Calculated properties

PBEsol on rescaled r2SCAN geometries predicts that an excess oxygen atom in a-Ti₃₅Si₂₂N₄₃ (averaged over cells, excluding ZPE) (remark: not checked against measurements; a most stable site has a host atom moved to another place, and a lower one may have been missed; a site's energy may be too low, if the glass itself settled; a cell of the glass isn't fully settled; the settled glass's own saddles weren't calculated, which makes the barrier unsure; for H in metallic glasses such barriers are mostly above the measured ones; a learned potential made the glass) has an activation barrier for diffusion of 2.29 eV.
r²SCAN gives an O atom (bonded to 1 In, 1 Ga and 1 Zn; 3.07 Å from the defect) at an O vacancy with one H 2.7 Å away (charge -1; as H on metal; the missing O was bonded to 1 In and 3 Zn; the metals nearest to the vacant site are In at 1.4 Å, Zn at 2.2 Å, Zn at 2.4 Å, Zn at 3.0 Å and In at 3.2 Å) in amorphous InGaZnO4 (remark: such values missed their lab check; a learned potential made the glass; metals trap two of the electrons, and in HSE06 such forms are almost never as stable as charge +1; includes a lasting rearrangement of the glass) a nuclear quadrupole coupling constant C_Q of ¹⁷O of 6.01 MHz and an electric-field-gradient (EFG) asymmetry η of 0.31.
HSE06 on r2SCAN geometries predicts that an In atom (with a share of the trapped electrons; neighbours O at 2.15, 2.17 and 2.22 Å; nearest metal In at 2.98 Å; 1.74 Å from the defect) at an O vacancy holding one H (charge -1; as H on metal; the missing O was bonded to 4 In; nearest metals In at 1.7 Å, In at 1.9 Å, In at 2.6 Å, In at 2.6 Å and In at 4.0 Å) in amorphous indium gallium zinc oxide with an atomic ratio of In:Ga:Zn = 10:1:1 (remark: such values missed their lab check, which had only other elements; a learned potential made the glass; it may ionize in a larger cell; metals trap two of the electrons, and in HSE06 such forms are almost never as stable as charge +1) has a ¹¹⁵In quadrupole coupling C_Q (eQV_zz/h) of -295 MHz and an electric-field-gradient (EFG) asymmetry η of 0.66.
rev-vdW-DF2 predicts that the reaction Si2H6* → 2 SiH3* on Rh(211) precovered with 1.7 hfac per nm² (1.78 nm² cell, hfac: hexafluoroacetylacetonate) (remark: not checked against measurements; an adsorbed state may be short-lived; only a state on top of the layer, and a chemisorbed one may have been missed; it may split as it lands; the layer has a lower arrangement that the search missed; the search may have missed a lower arrangement of the layer) has a reaction energy with each species adsorbed separately of -4.65 eV.
optB88-vdW//rev-vdW-DF2 predicts that Ni(CO)₄(g) + 9 AlH(CH₃)₂(g) → NiAl₃(s) + 6 Al(CH₃)₃(g) + 4 CO(g) + 9/2 H₂(g) (remark: this method missed its lab check, putting depositions too far uphill) has an electronic energy change of the reaction, ΔE of -2.53 eV, a Gibbs free energy of reaction at 200 °C and 1 bar partial pressure of each gas of -4.40 eV, a Gibbs free energy of reaction at 300 °C and 1 bar partial pressure of each gas of -4.80 eV and a Gibbs free energy of reaction at 400 °C and 1 bar partial pressure of each gas of -5.18 eV.
LAK on r2SCAN geometries gives an O atom (bonded to 2 Ga and 1 Zn; 2.61 Å from the defect) at interstitial H (charge -1; as H on metal; nearest metals Zn at 1.7 Å, Ga at 1.8 Å, Ga at 2.7 Å, Zn at 2.8 Å and Zn at 3.0 Å) in amorphous gallium zinc oxide with an atomic Ga:Zn ratio of 1:2 (remark: such values missed their lab check; a learned potential made the glass; usually not the lowest form at this charge; includes a lasting rearrangement of the glass) a nuclear quadrupole coupling constant C_Q of ¹⁷O of 5.48 MHz.
RPBE//rev-vdW-DF2 predicts that the surface reaction MoOBr(a) → MoBr(a) + O(a) on the Si termination of hexagonal MoSi₂(101̄1) (remark: this method puts whole depositions too far uphill) has a reaction energy with each species adsorbed separately of -0.38 eV.
r²SCAN predicts that Au migration by the interstitial mechanism in MgO (Fm-3m) (path: the lowest for long-range travel, charge +1) (remark: not checked against measurements) has an Em of 0.42 eV, an activation volume for migration (positive when the barrier increases with pressure) of 0.4 Å^3, a lowest slope of migration energy vs. tensile biaxial strain in the (001) plane among hop orientations of -30 meV/%, a maximum ∂Em/∂ε_biax over orientations, (001) plane, tensile strain positive of 42 meV/%, a lowest (signed) strain coefficient of the migration energy among orientations, under uniaxial tension along [110] of -16 meV/% and a maximum strain derivative of the migration barrier over orientations, uniaxial stress along [110] (tensile strain positive) of 41 meV/%.
HSE06 on r2SCAN geometries predicts that niobium-doped cubic SrTiO₃ (space group Pm-3m), 6.25% Ti-site substitution, 1.0×10²¹ cm⁻³ (non-SOC calculation, ordered array of neutral impurities, host at its undoped r2SCAN lattice constants) (remark: this method missed its lab check; forms that distort the whole host were lower) has a height of the Fermi level above the valence band top of 3.543 eV, an optical m* for n-type carriers of 0.662 m_e and an unscreened free-carrier plasma energy of 1.48 eV.
HSE predicts that Sr on Hf's site next to interstitial Cu in monoclinic HfO2 (P21/c) (in its lowest form at each charge) (remark: not checked against measurements) has a minimum principal component of the elastic dipole tensor, charge state +1, Fermi level at the valence band maximum (positive for expansion) of 19.6 eV, a middle principal elastic dipole moment at charge +1, Fermi level at VBM (sign convention: positive expands the crystal) of 24.2 eV and a highest elastic dipole principal value for the defect with charge +1, Fermi level at the top of the valence band (expansion positive) of 34.4 eV.
HSE06 on r2SCAN geometries gives La-doped InGaZnO₄ (R3m, 11.1% of Zn sites substituted, 1.4×10²¹ cm⁻³) (Ga and Zn ordered into separate layers, periodic impurities in the neutral charge state, lattice vectors from r2SCAN before doping, SOC off) (remark: this method missed its lab check) a calculated energy gap change of the dopant-free host with an equal number of excess electrons in a homogeneous neutralizing background of -0.130 eV, an optical band gap widening (undoped host, same electron concentration, jellium background) of 1.257 eV, a m*_opt (undoped host + jellium, same electron concentration) of 0.443 m_e and a bare plasma energy of the jellium-doped host at the same electron density of 2.06 eV.
GGA-PBEsol gives a single Mn atom adsorbed on Ta(100) (remark: the same calculation in r2SCAN+rVV10 missed its lab check on metal adatoms; functionals disagree on its spin) an E_ads (vs. isolated atom, negative = bound) of -4.500 eV.
HISS gives a near-interface H_i at the GaN(11̄00)/SiO₂ interface (within amorphous SiO₂, 3.5 Å off interface 2, attached to 1 O in charge state q = +1, to 1 Si in charge state q = -1) (remark: one site in one model; its depth differs with its charge; the same calculation in HSE06 missed its lab check) a +1/-1 trap level above the GaN valence band edge of 3.42 eV.
DD-r2SCAN predicts that the Hf_La–N_O center in A-type lanthanum oxide (ground-state structure at each charge state q) (remark: the supercell may bias an open shell's anisotropy; not checked against measurements) has a slope of defect formation energy vs. (001) biaxial tensile strain, charge state -1, Fermi level at VBM of -4 meV/%, a dE_f/dε for uniaxial stress ∥ [100] (ε > 0 in tension, q = -1, EF = E_VBM, min. over orientations) of -67 meV/% and a formation energy change per unit tensile strain under [100] uniaxial stress, highest value over orientations, q = -1, EF at the valence band maximum of 33 meV/%.
r²SCAN predicts that Zn on Si's site in Ni3Si (Pm-3m) (rich limits set by the pure elements or spontaneous vacancies, ignoring other compounds) (remark: not checked against measurements) has a Zn impurity formation energy in the Ni-rich limit, referenced to bulk Zn of -0.47 eV and a Zn impurity formation energy in the Si-rich limit, referenced to bulk Zn of 1.27 eV.
HISS predicts that interstitial H in amorphous In-Nb oxide (In:Nb = 5:1) (remark: a learned potential made the glass; not checked against measurements; some of its traps are shallow in r2SCAN, and may ionise in a larger cell) has a between-site standard deviation of EOH − E_hydride (charge state -1, OH adjacent to two trapped electrons) of 0.45 eV.
LDA on r2SCAN+rVV10 geometries gives a polar Pca2_1 Hf₀.₅Zr₀.₅O₂(001) slab between the (110) faces of two tungsten electrodes shorted together (8 cation planes thick, ordered alloy, bcc W strained to fit the film, single domain, polarization counted from cubic fluorite, with Ge in place of all the outermost cations at its top interface, at the bottom electrode) (remark: the same calculation in r2SCAN+rVV10 missed its lab check; an interface reacted; includes any change in the interface's bonding) a change in electron barrier height on polarisation reversal (pointing away from the electrode minus towards it) of -0.51 eV.
r2SCAN+rVV10 predicts that the reaction Si-H + CH3OH → Si-OCH3 + H2 of one molecule with one Si-H bond in a-SiC:H with 42 at.% H (modeled as Si₄₀C₄₄H₆₀) (at one 1.5 Å bond picked for a low transition state and for a low product, with the attacked Si bonded to 1 H and 3 C, and the leaving H to 1 Si, with the molecule beside it, before it reacts) (remark: the glass is a bond-switching model) has a Bader charge on Si at the site of attack of 2.71 e, a Bader charge on the leaving H atom of -0.67 e, a Bader charge q of the O from the incoming molecule of -1.17 e and a partial charge (Bader) on the transferred H of 0.59 e.
ωB97X-D3(BJ) gives the product complex for the gas-phase protonolysis reaction RhCl(CO)₂ + HBr → RhBr(CO)₂ + HCl (multiplicity = 1) a separation of the hydrogen and chlorine atoms between which the reaction forms a bond of 1.32 Å and a H–Cl Mayer BO (bond made in the reaction) of 0.84.
GGA-PBEsol gives randomly placed Ti atoms on Al sites in NiAl (Pm-3m) (6.1 per 100 lattice sites, or 12% of the Al sites) an rms displacement u_rms of atoms from their lattice sites of 0.02 Å and a maximum principal strain relative to the perfect crystal at equal volume, in any cell, ±2 percentage points of 0.2 %.
RPBE//r2SCAN+rVV10 gives the etch step (*N)2SiF2 + HF(g) + H2O(g) → (*N)SiF3 + *NH + H2O(g) (HF breaking the Si-N back bond, with H2O as the proton's relay; once the site has reacted with 1 HF) on amorphous Si₃N₄ surface terminated with 4.3 NH₂ and 4.3 NH per nm² (cleavage of the 1.71 Å bond of the Si initially coordinated by F at 1.59 and 1.60 Å and N at 1.71 and 1.73 Å, cell area 1.16 nm²) (remark: not checked against measurements; one patch of a glass that a learned potential made; one site of one small amorphous model; the surface is metastable, as it has a lower form) a ΔE_rxn (separated reactants → separated products, best site found) of -1.25 eV.
r²SCAN gives an O atom (bonded to 1 Ga and 3 Zn; 2.76 Å from the defect) at interstitial H (charge -1; as H on metal; nearest metals Zn at 1.7 Å, Ga at 1.7 Å, Zn at 2.5 Å, Zn at 2.9 Å and Zn at 3.1 Å) in amorphous indium gallium zinc oxide with an atomic ratio of In:Ga:Zn = 1:3:6 (remark: not checked against measurements; a learned potential made the glass; usually not the lowest form at this charge; without the cell's charged background, about 0.2 eV higher per unit of positive charge; with the core hole its sign may differ) an initial-state contribution to the O 1s binding energy shift from the average over O atoms in the defect-free film of -0.30 eV and an initial-state chemical shift of the O 1s XPS binding energy from the same atom's defect-free value of -0.25 eV.
r2SCAN on PBEsol geometries gives randomly distributed Si_Al substitutional defects in scandium trialuminide (No. 221) (defect-to-lattice-site ratio 12.0:100, corresponding to 16% of the aluminum positions) an approximate percentage of the projected density of states at EF on Sc atoms of 61 %, an approximate percentage of the projected density of states at EF on Al atoms of 29 % and an approximate percentage of the projected density of states at EF on Si atoms of 10 %.
GGA-PBEsol predicts that the band of the torsion of OH bonded to Hf (mixed with the skeletal bend at Hf bonded to Cl and four O; the lower in wavenumber of 2 such; one mode per cell) at the reacting site before the step O-HfCl(OH)2* + H2O → O-Hf(OH)3* + HCl (earlier: HfCl4 binds at O-H and loses Cl as HCl, then H2O replaces the grafted group's Cl with OH, releasing HCl (twice)) on α-cristobalite SiO₂(101) surface with 4.9 single silanol groups per nm² (simulation cell of 1.6 nm²) (remark: not checked against measurements; less sure, as it couples to atoms that were held; rough, from few k-points) has an IR intensity per cell summed over both in-plane directions of 36 km/mol.
r2SCAN+SOC + a Boltzmann size-effect model predicts that Lu₂Ni₂In (No. 65) (averaged over crystal orientations, single-crystalline, specularity p = 0, a axis shorter than b) (remark: not checked against measurements; its bulk resistivity comes from a calculation that missed its lab check) has a thin-film resistivity at 295 K and 5 nm thickness of 38.9 μΩ·cm, a thin-film resistivity at 295 K and 10 nm thickness of 29.4 μΩ·cm, a thin-film resistivity at 295 K and 20 nm thickness of 24.5 μΩ·cm and a thin-film resistivity at 295 K and 50 nm thickness of 21.7 μΩ·cm.
ωB97M-V/SMD//B3LYP-D4 predicts that Ta–O bond cleavage in TaO(OH)₂-OTaO(OH)₂ (a cluster model of Ta₂O₅) by H₃PO₄ in aqueous solution (+1 explicit H₂O, etchant 1 mol/L, metal coordinates the incoming group first) (remark: this method missed its lab check; in ωB97M-V/SMD it lies below a neighboring minimum, so is no barrier from that side; includes the metal's uptake of water; the metal may hold too few waters; forms with a further bridge, which can be much lower, were left out) has a Gibbs free energy change at 25 °C from the separated reactants to transition state 1 (Ta-O bond-forming step) of -41.0 kJ mol⁻¹.
harmonic transition-state theory on RPBE//rev-vdW-DF2 predicts that the reaction Co(CH2CHCH2)(CO)3* → Co(CH2CHCH)(CO)3* + H* on Si-terminated CoSi2(111) precovered with 6.1 CH2CHCH2 per nm² (1.49 nm² cell) (remark: the surface itself rearranges; may be too fast, as any rise to the separated fragments isn't counted) has a decadic logarithm of the reactive sticking coefficient at 300 °C in the absence of blocking by the layer of -38.8.
r²SCAN predicts that the point defect Ge_Zn in Zn₄SeS₃ (No. 215) (ordered alloy) has a number of unpaired electrons in the +2 charge state of 0.0, a number of unpaired electrons in the +1 charge state of 1, a number of unpaired electrons in the 0 charge state of 0.0 and a local magnetic moment on the Ge atom in charge state +1, within its PAW sphere of 0.18 μ_B.
a mean-field microkinetic model on r2SCAN+rVV10//rev-vdW-DF2 (worse than guessing on published processes) gives Cu deposited on Cu(111) by thermal ALD, precursor Cu(hfac)(cod), co-reactant Al(CH₃)₃ (doses: 10 Pa for 2 s then 100 Pa for 10 s, with 5 s purges, cod: 1,5-cyclooctadiene, hfac: hexafluoroacetylacetonate) (remark: this model missed its lab check; the precursor already loosens a ligand as it lands; the model has no sink for the precursor's carbon, so any that stays limits growth; growth, with solid C favoured; the co-reactant alone keeps depositing its own metal) a net per-cycle Cu growth at 300 °C of 1.7 atoms/nm².
LAK on r2SCAN geometries predicts that an O vacancy holding one H (charge 0; as H on metal; the missing O was bonded to 3 Ga; nearest metals Ga at 1.9 Å, Ga at 1.9 Å, Ga at 2.5 Å, Ga at 3.3 Å and Ga at 3.5 Å) in amorphous In-Ga oxide (In:Ga = 1:5) (remark: not checked against measurements; a learned potential made the glass; this form is never the stable one in HSE06) has an overall ESR hyperfine broadening from In, Ga and H nuclei (standard deviation σ) of 97.0 mT, a residual In, Ga and H hyperfine-induced ESR width without the dominant nucleus (SD of the full spectrum about its centre) of 10.3 mT and a spin participation number divided by the number of atoms in the cell (N ≈ 180) of 0.033.
rev-vdW-DF2 gives the band of the antisymmetric C-H stretch of CH3 bonded to Ru (2 modes per cell) at the reacting site after the step Pt(MeCp)Me3 → Pt(MeCp)Me2* + Me* on Ru(0001) covered by a quarter monolayer of hcp-hollow O in a (2×2) structure (simulation cell of 1.0 nm²) (remark: not checked against measurements; the product may have lower forms) an IR intensity per cell with the field normal to the surface of 0.0 km/mol.
HSE06 on r2SCAN geometries gives an O atom (neighbours Ga at 1.81 Å (which has 3 O), Ga at 1.88 Å (4 O), Ga at 1.97 Å (5 O); 1.96 Å from the defect) at an O vacancy with one H 2.3 Å away (charge 0; as H on metal; the missing O was bonded to 3 Ga; the metals nearest to the vacant site are Ga at 1.6 Å, Ga at 1.7 Å, Ga at 1.9 Å, Zn at 3.2 Å and Ga at 3.3 Å) in amorphous gallium zinc oxide with an atomic Ga:Zn ratio of 5:1 (remark: a learned potential made the glass; this form is never the stable one in HSE06) a spin-up minus spin-down s-electron count in the atomic PAW sphere of 0.005 electrons and a p-orbital spin population in the atom's PAW sphere of 0.078 electrons.